[r2SCAN] interstitial H near the interface of amorphous Al2O3 on ZnO(11-20), 1.8 Å into the amorphous Al2O3 from interface 1, bonded to 1 O at charge +1, bonded to 1 Al at charge -1 (remark: one site in one model; a metastable level in HSE06; the same calculation in HSE06 missed its lab check): (0/-1) charge transition level above the VBM of ZnO = 0.83 eV